{"compound": "amorphous oxide of In and Ga in the atomic ratio 1:5", "system": "O atom (bonded to 1 In and 2 Ga; 3.00 Å from the defect) at interstitial H (charge -1; as a hydroxyl; nearest metals Ga at 2.4 Å, In at 2.6 Å, Ga at 2.7 Å, Ga at 2.9 Å and Ga at 2.9 Å)", "method": "DFT-r2SCAN", "remark": "not checked against measurements; a learned potential made the glass; metals trap two of the electrons, and in HSE06 such forms are almost never as stable as charge +1; without the cell's charged background, about 0.2 eV higher per unit of positive charge; with the core hole its sign may differ", "initial-state O 1s binding-energy shift (relative to its element's mean in the defect-free film) [eV]": -0.56, "initial-state O 1s binding-energy shift (relative to the same atom without the defect) [eV]": -1.21}
{"compound": "amorphous oxide of In and Ga in the atomic ratio 1:2", "system": "O atom (bonded to 1 In and 2 Ga; to 1 In and 3 Ga without the defect; 2.82 Å from the defect) at interstitial H (charge -1; as a hydroxyl; nearest metals Ga at 2.4 Å, Ga at 2.5 Å, Ga at 2.8 Å, In at 2.9 Å and In at 3.2 Å)", "method": "DFT-r2SCAN", "remark": "not checked against measurements; a learned potential made the glass; metals trap two of the electrons, and in HSE06 such forms are almost never as stable as charge +1; includes a lasting rearrangement of the glass; without the cell's charged background, about 0.2 eV higher per unit of positive charge; with the core hole its sign may differ", "initial-state O 1s binding-energy shift (relative to its element's mean in the defect-free film) [eV]": 0.14, "initial-state O 1s binding-energy shift (relative to the same atom without the defect) [eV]": -0.11}
{"compound": "amorphous oxide of Ga and Zn in the atomic ratio 1:2", "system": "O atom (bonded to 2 Ga and 2 Zn; 3.64 Å from the defect) at an O vacancy (charge 0; the missing O was bonded to 1 Ga and 3 Zn; nearest metals Ga at 1.4 Å, Zn at 1.6 Å, Zn at 2.2 Å, Zn at 2.3 Å and Zn at 3.2 Å)", "method": "DFT-r2SCAN", "remark": "not checked against measurements; a learned potential made the glass; with the core hole its sign may differ", "initial-state O 1s binding-energy shift (relative to its element's mean in the defect-free film) [eV]": 0.90, "initial-state O 1s binding-energy shift (relative to the same atom without the defect) [eV]": 0.06}
{"compound": "amorphous In-Ga oxide (In:Ga = 2:1)", "system": "O atom (bonded to 2 In and 1 Ga; 3.88 Å from the defect) at interstitial H (charge +1; as a hydroxyl; nearest metals In at 2.5 Å, In at 2.5 Å, In at 2.6 Å, In at 2.9 Å and Ga at 3.0 Å)", "method": "DFT-r2SCAN", "remark": "not checked against measurements; a learned potential made the glass; without the cell's charged background, about 0.2 eV higher per unit of positive charge; with the core hole its sign may differ", "initial-state O 1s binding-energy shift (relative to its element's mean in the defect-free film) [eV]": -0.22, "initial-state O 1s binding-energy shift (relative to the same atom without the defect) [eV]": 0.09}
{"compound": "amorphous oxide of In and Zn in the atomic ratio 1:5", "system": "O atom (bonded to 1 In and 3 Zn; 3.91 Å from the defect) at interstitial H (charge -1; as H on metal; nearest metals Zn at 1.7 Å, Zn at 1.7 Å, Zn at 2.1 Å, Zn at 2.6 Å and In at 3.1 Å)", "method": "DFT-r2SCAN", "remark": "not checked against measurements; a learned potential made the glass; usually not the lowest form at this charge; without the cell's charged background, about 0.2 eV higher per unit of positive charge; with the core hole its sign may differ", "initial-state O 1s binding-energy shift (relative to its element's mean in the defect-free film) [eV]": -0.58, "initial-state O 1s binding-energy shift (relative to the same atom without the defect) [eV]": -0.19}
{"compound": "amorphous oxide with a metal composition of In:Ga:Zn = 3:2:1", "system": "O atom (bonded to 3 In; 3.97 Å from the defect) at interstitial H (charge -1; as H on metal; nearest metals In at 1.9 Å, In at 2.2 Å, In at 2.7 Å, In at 2.8 Å and Ga at 2.9 Å)", "method": "DFT-r2SCAN", "remark": "not checked against measurements; a learned potential made the glass; usually not the lowest form at this charge; without the cell's charged background, about 0.2 eV higher per unit of positive charge; with the core hole its sign may differ", "initial-state O 1s binding-energy shift (relative to its element's mean in the defect-free film) [eV]": -0.31, "initial-state O 1s binding-energy shift (relative to the same atom without the defect) [eV]": 0.13}
{"compound": "amorphous oxide of Ga and Zn in the atomic ratio 1:1", "system": "O atom (neighbours Ga at 1.77 Å (which has 4 O), Zn at 1.97 Å (3 O), Zn at 2.01 Å (5 O); 2.84 Å from the defect) at interstitial H (charge -1; as H on metal; nearest metals Zn at 1.7 Å, Zn at 1.7 Å, Zn at 3.2 Å, Ga at 3.3 Å and Ga at 3.3 Å)", "method": "DFT-r2SCAN", "remark": "not checked against measurements; a learned potential made the glass; usually not the lowest form at this charge; without the cell's charged background, about 0.2 eV higher per unit of positive charge; with the core hole its sign may differ", "initial-state O 1s binding-energy shift (relative to its element's mean in the defect-free film) [eV]": -1.31, "initial-state O 1s binding-energy shift (relative to the same atom without the defect) [eV]": -0.96}
{"compound": "amorphous In-Ga-Zn oxide (In:Ga:Zn = 1:1:2)", "system": "O atom (bonded to 2 In and 2 Zn; 3.13 Å from the defect) at an O vacancy (charge 0; the missing O was bonded to 1 Ga and 3 Zn; nearest metals Ga at 1.4 Å, Zn at 1.7 Å, Zn at 1.7 Å, Zn at 2.3 Å and Zn at 3.3 Å)", "method": "DFT-r2SCAN", "remark": "not checked against measurements; a learned potential made the glass; with the core hole its sign may differ", "initial-state O 1s binding-energy shift (relative to its element's mean in the defect-free film) [eV]": 0.03, "initial-state O 1s binding-energy shift (relative to the same atom without the defect) [eV]": -0.05}
{"compound": "amorphous oxide with a metal composition of In:Ga:Zn = 1:3:2", "system": "O atom (bonded to 2 In and 2 Zn; 2.99 Å from the defect) at an O vacancy (charge 0; the missing O was bonded to 1 In and 2 Zn; nearest metals Zn at 1.8 Å, In at 1.8 Å, Zn at 1.8 Å, In at 3.4 Å and In at 3.4 Å)", "method": "DFT-r2SCAN", "remark": "not checked against measurements; a learned potential made the glass; with the core hole its sign may differ", "initial-state O 1s binding-energy shift (relative to its element's mean in the defect-free film) [eV]": -0.29, "initial-state O 1s binding-energy shift (relative to the same atom without the defect) [eV]": -0.10}
{"compound": "amorphous oxide with a metal composition of In:Ga:Zn = 1:3:6", "system": "O atom (bonded to 1 In and 3 Zn; 2.86 Å from the defect) at an O vacancy holding two H (charge +2; as one H on metal and a hydroxyl; the missing O was bonded to 4 Zn; nearest metals Zn at 1.8 Å, Zn at 2.1 Å, Zn at 2.7 Å, Zn at 2.9 Å and Ga at 3.5 Å)", "method": "DFT-r2SCAN", "remark": "not checked against measurements; a learned potential made the glass; without the cell's charged background, about 0.2 eV higher per unit of positive charge; with the core hole its sign may differ", "initial-state O 1s binding-energy shift (relative to its element's mean in the defect-free film) [eV]": -0.21, "initial-state O 1s binding-energy shift (relative to the same atom without the defect) [eV]": 0.28}
{"compound": "amorphous In-Ga-Zn oxide (In:Ga:Zn = 5:1:3)", "system": "O atom (bonded to 1 In, 1 Ga and 2 Zn; 2.71 Å from the defect) at an O vacancy holding two H (charge 0; as two H on metals; the missing O was bonded to 2 In, 1 Ga and 1 Zn; nearest metals Zn at 2.1 Å, Ga at 2.1 Å, In at 2.2 Å, In at 2.3 Å and In at 3.4 Å)", "method": "DFT-r2SCAN", "remark": "not checked against measurements; a learned potential made the glass; with the core hole its sign may differ", "initial-state O 1s binding-energy shift (relative to its element's mean in the defect-free film) [eV]": 0.00, "initial-state O 1s binding-energy shift (relative to the same atom without the defect) [eV]": 0.06}
{"compound": "amorphous oxide with a metal composition of In:Ga:Zn = 2:3:1", "system": "O atom (bonded to 2 In and 1 Ga; 3.51 Å from the defect) at interstitial H (charge -1; as a hydroxyl; nearest metals Ga at 2.5 Å, In at 2.6 Å, In at 2.7 Å, In at 3.0 Å and In at 3.2 Å)", "method": "DFT-r2SCAN", "remark": "not checked against measurements; a learned potential made the glass; it may ionize in a larger cell; metals trap two of the electrons, and in HSE06 such forms are almost never as stable as charge +1; without the cell's charged background, about 0.2 eV higher per unit of positive charge; with the core hole its sign may differ", "initial-state O 1s binding-energy shift (relative to its element's mean in the defect-free film) [eV]": -0.12, "initial-state O 1s binding-energy shift (relative to the same atom without the defect) [eV]": 0.32}
{"compound": "amorphous oxide of In and Zn in the atomic ratio 1:2", "system": "O atom (bonded to 1 In and 3 Zn; 2.85 Å from the defect) at interstitial H (charge +1; as a hydroxyl; nearest metals Zn at 2.4 Å, Zn at 2.4 Å, Zn at 2.5 Å, Zn at 2.6 Å and In at 2.8 Å)", "method": "DFT-r2SCAN", "remark": "not checked against measurements; a learned potential made the glass; without the cell's charged background, about 0.2 eV higher per unit of positive charge; with the core hole its sign may differ", "initial-state O 1s binding-energy shift (relative to its element's mean in the defect-free film) [eV]": -0.07, "initial-state O 1s binding-energy shift (relative to the same atom without the defect) [eV]": 0.26}
{"compound": "amorphous oxide of In and Zn in the atomic ratio 1:1", "system": "O atom (bonded to 2 In and 2 Zn; 2.47 Å from the defect) at interstitial H (charge -1; as H on metal; nearest metals Zn at 1.6 Å, In at 2.0 Å, In at 2.7 Å, Zn at 2.7 Å and Zn at 2.8 Å)", "method": "DFT-r2SCAN", "remark": "not checked against measurements; a learned potential made the glass; usually not the lowest form at this charge; includes a lasting rearrangement of the glass; without the cell's charged background, about 0.2 eV higher per unit of positive charge; with the core hole its sign may differ", "initial-state O 1s binding-energy shift (relative to its element's mean in the defect-free film) [eV]": 0.07, "initial-state O 1s binding-energy shift (relative to the same atom without the defect) [eV]": -0.13}
{"compound": "amorphous In-Ga-Zn oxide (In:Ga:Zn = 1:1:4)", "system": "O atom (bonded to 2 Ga and 2 Zn; to 2 Ga and 1 Zn without the defect; 3.76 Å from the defect) at interstitial H (charge +1; as a hydroxyl; nearest metals Zn at 2.3 Å, Ga at 2.4 Å, Zn at 2.5 Å, Ga at 2.6 Å and Zn at 3.1 Å)", "method": "DFT-r2SCAN", "remark": "not checked against measurements; a learned potential made the glass; includes a lasting rearrangement of the glass; without the cell's charged background, about 0.2 eV higher per unit of positive charge; with the core hole its sign may differ", "initial-state O 1s binding-energy shift (relative to its element's mean in the defect-free film) [eV]": 0.39, "initial-state O 1s binding-energy shift (relative to the same atom without the defect) [eV]": 0.02}
{"compound": "amorphous In-Ga-Zn oxide (In:Ga:Zn = 3:1:2)", "system": "O atom (neighbours Zn at 1.95 Å (which has 4 O), In at 2.01 Å (6 O), In at 2.06 Å (6 O); 2.41 Å from the defect) at an O vacancy with one H 3.6 Å away (charge -1; as H on metal; the missing O was bonded to 3 In and 1 Ga; the metals nearest to the vacant site are Zn at 1.5 Å, Ga at 1.6 Å, In at 2.5 Å, Zn at 2.8 Å and Zn at 3.5 Å)", "method": "DFT-r2SCAN", "remark": "not checked against measurements; a learned potential made the glass; it may ionize in a larger cell; metals trap two of the electrons, and in HSE06 such forms are almost never as stable as charge +1; without the cell's charged background, about 0.2 eV higher per unit of positive charge; with the core hole its sign may differ", "initial-state O 1s binding-energy shift (relative to its element's mean in the defect-free film) [eV]": -0.98, "initial-state O 1s binding-energy shift (relative to the same atom without the defect) [eV]": -0.53}
{"compound": "amorphous oxide of Ga and Zn in the atomic ratio 2:1", "system": "O atom (neighbours Ga at 1.83 Å (which has 4 O), Ga at 1.85 Å (4 O), Zn at 1.96 Å (4 O)), no defects, quench #8", "method": "DFT-r2SCAN", "remark": "not checked against measurements; a learned potential made the glass", "initial-state O 1s binding-energy shift (relative to its element's mean in the defect-free film) [eV]": 0.10}
{"compound": "amorphous oxide of In and Zn in the atomic ratio 5:1", "system": "O atom (bonded to 3 In; 1.73 Å from the defect) at an O vacancy holding two H (charge +2; as one H on metal and a hydroxyl; the missing O was bonded to 3 In; nearest metals In at 1.9 Å, In at 2.2 Å, In at 2.7 Å, In at 3.1 Å and In at 3.3 Å)", "method": "DFT-r2SCAN", "remark": "not checked against measurements; a learned potential made the glass; without the cell's charged background, about 0.2 eV higher per unit of positive charge; with the core hole its sign may differ", "initial-state O 1s binding-energy shift (relative to its element's mean in the defect-free film) [eV]": -0.37, "initial-state O 1s binding-energy shift (relative to the same atom without the defect) [eV]": 0.48}
{"compound": "amorphous oxide of In and Zn in the atomic ratio 2:1", "system": "O atom (bonded to 3 In and 1 Zn; 3.58 Å from the defect) at interstitial H (charge -1; as a hydroxyl; nearest metals In at 2.4 Å, In at 2.7 Å, In at 2.7 Å, In at 2.8 Å and Zn at 2.8 Å)", "method": "DFT-r2SCAN", "remark": "not checked against measurements; a learned potential made the glass; the structure isn't a minimum in HSE06; it may ionize in a larger cell; metals trap two of the electrons, and in HSE06 such forms are almost never as stable as charge +1; without the cell's charged background, about 0.2 eV higher per unit of positive charge; with the core hole its sign may differ", "initial-state O 1s binding-energy shift (relative to its element's mean in the defect-free film) [eV]": -0.06, "initial-state O 1s binding-energy shift (relative to the same atom without the defect) [eV]": 0.03}
{"compound": "amorphous oxide of Ga and Zn in the atomic ratio 1:5", "system": "O atom (bonded to 1 Ga and 2 Zn; 3.58 Å from the defect) at an O vacancy holding one H (charge +1; as H on metal; the missing O was bonded to 1 Ga and 2 Zn; nearest metals Zn at 1.7 Å, Zn at 1.8 Å, Ga at 2.9 Å, Zn at 3.0 Å and Zn at 3.5 Å)", "method": "DFT-r2SCAN", "remark": "not checked against measurements; a learned potential made the glass; without the cell's charged background, about 0.2 eV higher per unit of positive charge; with the core hole its sign may differ", "initial-state O 1s binding-energy shift (relative to its element's mean in the defect-free film) [eV]": -0.18, "initial-state O 1s binding-energy shift (relative to the same atom without the defect) [eV]": 0.04}
{"compound": "amorphous oxide with a metal composition of In:Ga:Zn = 3:1:1", "system": "O atom (bonded to 3 In and 1 Zn; 2.57 Å from the defect) at an O vacancy holding one H (charge -1; as H on metal; the missing O was bonded to 2 In and 2 Zn; nearest metals Zn at 1.8 Å, Zn at 1.9 Å, In at 2.1 Å, In at 2.6 Å and Zn at 3.7 Å)", "method": "DFT-r2SCAN", "remark": "not checked against measurements; a learned potential made the glass; it may ionize in a larger cell; metals trap two of the electrons, and in HSE06 such forms are almost never as stable as charge +1; without the cell's charged background, about 0.2 eV higher per unit of positive charge; with the core hole its sign may differ", "initial-state O 1s binding-energy shift (relative to its element's mean in the defect-free film) [eV]": 0.22, "initial-state O 1s binding-energy shift (relative to the same atom without the defect) [eV]": 0.27}
{"compound": "amorphous oxide with a metal composition of In:Ga:Zn = 10:1:1", "system": "O atom (bonded to 3 In and 1 Zn; 3.90 Å from the defect) at an O vacancy holding two H (charge +2; as one H on metal and a hydroxyl; the missing O was bonded to 2 Ga and 1 Zn; nearest metals Ga at 1.8 Å, Zn at 1.9 Å, Ga at 2.8 Å, Ga at 3.2 Å and In at 3.5 Å)", "method": "DFT-r2SCAN", "remark": "not checked against measurements; a learned potential made the glass; without the cell's charged background, about 0.2 eV higher per unit of positive charge; with the core hole its sign may differ", "initial-state O 1s binding-energy shift (relative to its element's mean in the defect-free film) [eV]": -0.40, "initial-state O 1s binding-energy shift (relative to the same atom without the defect) [eV]": 0.06}
{"compound": "a-InGaZnO4", "system": "O atom (bonded to 2 In and 1 Zn; 3.52 Å from the defect) at an O vacancy with one H 3.5 Å away (charge -1; as H on metal; the missing O was bonded to 3 In and 1 Zn; the metals nearest to the vacant site are Zn at 1.5 Å, Zn at 1.7 Å, Zn at 1.8 Å, Zn at 2.4 Å and Zn at 3.2 Å)", "method": "DFT-r2SCAN", "remark": "not checked against measurements; a learned potential made the glass; metals trap two of the electrons, and in HSE06 such forms are almost never as stable as charge +1; includes a lasting rearrangement of the glass; without the cell's charged background, about 0.2 eV higher per unit of positive charge; with the core hole its sign may differ", "initial-state O 1s binding-energy shift (relative to its element's mean in the defect-free film) [eV]": -0.46, "initial-state O 1s binding-energy shift (relative to the same atom without the defect) [eV]": 0.16}
{"compound": "amorphous In-Ga-Zn oxide (In:Ga:Zn = 2:1:2)", "system": "O atom (bonded to 3 In and 1 Ga; 2.83 Å from the defect) at an O vacancy (charge +2; the missing O was bonded to 2 In, 1 Ga and 1 Zn; nearest metals Ga at 1.6 Å, Zn at 2.1 Å, In at 2.6 Å, In at 2.8 Å and Zn at 3.4 Å)", "method": "DFT-r2SCAN", "remark": "not checked against measurements; a learned potential made the glass; without the cell's charged background, about 0.2 eV higher per unit of positive charge; with the core hole its sign may differ", "initial-state O 1s binding-energy shift (relative to its element's mean in the defect-free film) [eV]": 0.00, "initial-state O 1s binding-energy shift (relative to the same atom without the defect) [eV]": 0.21}
{"compound": "amorphous Ga-Zn oxide (Ga:Zn = 5:1)", "system": "interstitial H (charge -1; with two electrons trapped on metals)", "method": "DFT-r2SCAN", "remark": "not checked against measurements; a learned potential made the glass; without the cell's charged background, about 0.2 eV higher per unit of positive charge; with the core hole its sign may differ; some sites may ionize in a larger cell; some sites aren't minima in HSE06; most sites include a lasting rearrangement of the glass", "initial-state O 1s binding-energy shift (averaged over the O other than a hydroxyl's within 4 Å of the defect, relative to the same atoms without it, mean over 36 sites) [eV]": -0.07, "initial-state O 1s binding-energy shift (averaged over the O other than a hydroxyl's within 4 Å of the defect, relative to the same atoms without it, lowest of 36 sites) [eV]": -0.33, "initial-state O 1s binding-energy shift (averaged over the O other than a hydroxyl's within 4 Å of the defect, relative to the same atoms without it, highest of 36 sites) [eV]": 0.15}
{"compound": "amorphous oxide with a metal composition of In:Ga:Zn = 2:1:3", "system": "O atom (bonded to 2 In, 1 Ga and 1 Zn; to 1 In, 1 Ga and 1 Zn without the defect; 2.90 Å from the defect) at interstitial H (charge -1; as H on metal; nearest metals Ga at 1.6 Å, Zn at 1.9 Å, Zn at 3.1 Å, In at 3.2 Å and In at 3.3 Å)", "method": "DFT-r2SCAN", "remark": "not checked against measurements; a learned potential made the glass; usually not the lowest form at this charge; includes a lasting rearrangement of the glass; without the cell's charged background, about 0.2 eV higher per unit of positive charge; with the core hole its sign may differ", "initial-state O 1s binding-energy shift (relative to its element's mean in the defect-free film) [eV]": 0.02, "initial-state O 1s binding-energy shift (relative to the same atom without the defect) [eV]": 0.30}
{"compound": "amorphous In-Ga-Zn oxide (In:Ga:Zn = 1:4:1)", "system": "O atom (bonded to 1 In, 1 Ga and 2 Zn; 3.53 Å from the defect) at interstitial H (charge -1; as a hydroxyl; nearest metals Ga at 2.4 Å, Zn at 2.4 Å, Ga at 2.5 Å, Ga at 2.5 Å and In at 2.8 Å)", "method": "DFT-r2SCAN", "remark": "not checked against measurements; a learned potential made the glass; metals trap two of the electrons, and in HSE06 such forms are almost never as stable as charge +1; without the cell's charged background, about 0.2 eV higher per unit of positive charge; with the core hole its sign may differ", "initial-state O 1s binding-energy shift (relative to its element's mean in the defect-free film) [eV]": -0.21, "initial-state O 1s binding-energy shift (relative to the same atom without the defect) [eV]": 0.16}
{"compound": "a-Ga2O3", "system": "O atom (bonded to 3 Ga; 2.89 Å from the defect) at an O vacancy (charge +2; the missing O was bonded to 3 Ga; nearest metals Ga at 2.3 Å, Ga at 2.3 Å, Ga at 2.5 Å, Ga at 3.1 Å and Ga at 3.1 Å)", "method": "DFT-r2SCAN", "remark": "not checked against measurements; a learned potential made the glass; without the cell's charged background, about 0.2 eV higher per unit of positive charge; with the core hole its sign may differ", "initial-state O 1s binding-energy shift (relative to its element's mean in the defect-free film) [eV]": 0.85, "initial-state O 1s binding-energy shift (relative to the same atom without the defect) [eV]": 0.62}
{"compound": "amorphous oxide with a metal composition of In:Ga:Zn = 1:2:1", "system": "O atom (bonded to 1 Ga and 3 Zn; 3.01 Å from the defect) at interstitial H (charge -1; as a hydroxyl; nearest metals In at 2.5 Å, Zn at 2.6 Å, In at 2.7 Å, In at 2.7 Å and Zn at 2.8 Å)", "method": "DFT-r2SCAN", "remark": "not checked against measurements; a learned potential made the glass; it may ionize in a larger cell; metals trap two of the electrons, and in HSE06 such forms are almost never as stable as charge +1; includes a lasting rearrangement of the glass; without the cell's charged background, about 0.2 eV higher per unit of positive charge; with the core hole its sign may differ", "initial-state O 1s binding-energy shift (relative to its element's mean in the defect-free film) [eV]": 0.15, "initial-state O 1s binding-energy shift (relative to the same atom without the defect) [eV]": -0.17}
{"compound": "amorphous In-Ga-Zn oxide (In:Ga:Zn = 2:1:1)", "system": "O atom (bonded to 3 In and 1 Ga; 2.57 Å from the defect) at an O vacancy holding two H (charge 0; as two H on metals; the missing O was bonded to 3 In; nearest metals In at 1.9 Å, In at 2.1 Å, In at 2.3 Å, In at 3.1 Å and Ga at 3.4 Å)", "method": "DFT-r2SCAN", "remark": "not checked against measurements; a learned potential made the glass; with the core hole its sign may differ", "initial-state O 1s binding-energy shift (relative to its element's mean in the defect-free film) [eV]": -0.10, "initial-state O 1s binding-energy shift (relative to the same atom without the defect) [eV]": 0.21}
{"compound": "amorphous oxide with a metal composition of In:Ga:Zn = 5:1:6", "system": "O atom (bonded to 1 In and 3 Zn; 3.00 Å from the defect) at an O vacancy holding one H (charge +1; as H on metal; the missing O was bonded to 4 Zn; nearest metals Zn at 1.9 Å, Zn at 1.9 Å, Zn at 1.9 Å, Zn at 2.2 Å and Ga at 3.4 Å)", "method": "DFT-r2SCAN", "remark": "not checked against measurements; a learned potential made the glass; without the cell's charged background, about 0.2 eV higher per unit of positive charge; with the core hole its sign may differ", "initial-state O 1s binding-energy shift (relative to its element's mean in the defect-free film) [eV]": 0.12, "initial-state O 1s binding-energy shift (relative to the same atom without the defect) [eV]": -0.10}
{"compound": "amorphous In2O3", "system": "O atom (of a hydroxyl; neighbours In at 2.15 Å (which has 6 O), In at 2.25 Å (6 O), In at 2.27 Å (6 O); H at 0.992 Å; 0.99 Å from the defect) at interstitial H (charge +1; as a hydroxyl; nearest metals In at 2.6 Å, In at 2.6 Å, In at 2.6 Å, In at 2.7 Å and In at 2.8 Å)", "method": "DFT-r2SCAN", "remark": "not checked against measurements; a learned potential made the glass; without the cell's charged background, about 0.2 eV higher per unit of positive charge; with the core hole its sign may differ", "initial-state O 1s binding-energy shift (relative to its element's mean in the defect-free film) [eV]": 1.20, "initial-state O 1s binding-energy shift (relative to the same atom without the defect) [eV]": 1.63}